Calculated properties

## wurtzite AlN with Ca on 16.7% of the cation sites and Hf on 16.7% of the cation sites, stress-free, one quasi-random Al32Ca8Hf8N48 cell, uniform polarization reversal through the layered hexagonal structure
r²SCAN results
remark: the same calculation in r2SCAN+rVV10 missed its lab check; real films switch at far lower fields
intrinsic coercive field for forward switching, from the steepest slope of the energy path: 21.6 MV/cm
intrinsic switching field from the maximum slope of the energy path, backward: 20.4 MV/cm

## Zn and Si co-doped wurtzite AlN (8.33% and 8.33% of cation sites, respectively), Al40Zn4Si4N48 SQS (one configuration), (0001) film strained biaxially by -3%, homogeneous +P to -P or reverse switching through the layered hexagonal structure
r²SCAN results
remark: the same calculation in r2SCAN+rVV10 missed its lab check; real films switch at far lower fields
intrinsic coercive field for forward switching, from the steepest slope of the energy path: 56.2 MV/cm
intrinsic switching field from the maximum slope of the energy path, backward: 57.7 MV/cm